First-principles data

MoO(OH)(a) → MoO2(a) + H(a) on the Mo(110) facet by rev-vdW-DF2 (remark: this method missed its lab check) → transition-state energy relative to the adsorbed reactant 0.64 eV
RuCl(CO)3* dissociation into RuCl(CO)2* and CO* on Ru(0001) by RPBE//rev-vdW-DF2 (remark: an earlier saddle may be higher) → transition-state energy relative to the adsorbed reactant 0.26 eV
breakdown of CCHCHCHCCHCHC* into CHCHCHC* and CCHCHC* on an Rh(111) surface carrying a preadsorbed N layer of 4.0 atoms per nm², cell cross-section 1.01 nm^2 by RPBE//rev-vdW-DF2 (remark: the layer rearranges into a higher form than its reference, and a lower one may exist) → transition-state energy relative to the adsorbed reactant 1.33 eV, transition-state energy relative to the separately adsorbed products 1.03 eV, ΔE_TS relative to the clean surface (gas-phase reference for both) 1.11 eV
BBB(a) → B2(a) + B(a) on the Ir(211) facet by RPBE//rev-vdW-DF2 (remark: the saddle has no imaginary mode on a rigid slab; the surface itself rearranges; the barrier may be too low, as DFT didn't follow the whole path) → transition-state energy relative to the adsorbed reactant 0.08 eV